Computed values

r2SCAN+rVV10 gives the band of the bend of SiH bonded to three Si (2 modes per cell) at the reacting site before the step Si-H* + HfCl4 → Si-HfCl3* + HCl on Si(111), with one H on each top Si atom (1.2 nm² cell) a harmonic vibrational frequency (intensity-weighted average) of 629 cm-1 and a harmonic wavenumber ν̃ of the deuterated analogue (D instead of H) of 469 cm-1.

r2SCAN+rVV10 predicts that a loss peak (mostly the O-H stretch of OH bonded to Si) in the infrared difference spectrum (after less before, reacting groups only, field normal to the surface, 20 cm-1 line width) of the step O-H* + Si(nPr)Cl3 → O-Si(nPr)Cl2* + HCl on hydroxylated (101) face of α-cristobalite SiO2 with 4.9 OH nm⁻² present as single silanols (cell area 1.6 nm²) (remark: such values missed their lab check in r2SCAN+rVV10; the product may have lower forms) has a wave number (harmonic) of 3777 cm-1.